Calculated properties

| formula | space group | theory | V/N [Å3/atom] |
|---|---|---|---|
| TlHBr | Immm | r²SCAN | 30.9 |
| TlGaAlP3 | P3m1 | MACE-MPA-0 (machine-learned potential) | 22.9 |
| Ti2Te | P63/mmc | MACE-MPA-0 (machine-learned potential) | 20.5 |
| AlNbO4 | Cmmm | PBEsol | 10.3 |